First-principles data

When a freestanding (101)-oriented Hf0.5Zr0.5O2 thin film 8 cation layers thick, cut from the ferroelectric orthorhombic Pca2_1 phase (polar axis c, Hf and Zr in alternate planes, with 1 × (O replaced by 2 Cl) on each face per 37 Å² cell) is calculated with one-shot HSE06 on r2SCAN+rVV10 orbitals and geometries (remark: this method missed its lab check; it may have no barrier to the lower form; only metastable; the k-mesh can miss a band edge), the E_vac − E_VBM(bulk) at the positive polar surface is 8.48 eV and the ionization energy from the bulk VBM at the negative polar surface is 10.28 eV. When an M-phase (P21/c) HfO2 (111) film with 6 layers of metal ions and vacuum on both sides (bare, doped with 2 Gd for Hf and 1 O vacancy per 49 Å² cell, dopants in the middle layers) is calculated with r2SCAN+rVV10 (remark: not checked against measurements; the k-mesh can miss a band edge; 4f levels left out), the E_vac − E_VBM at the surface with the higher E_vac is 7.18 eV, the surface ionization potential on the side where the vacuum level lies lower is 6.94 eV, the E_vac − E_CBM at the surface with the higher vacuum level is 3.13 eV, the depth of the conduction band minimum below the lower of the two surface vacuum levels is 2.89 eV and the calculated bandgap energy (counting any surface states) is 4.0 eV.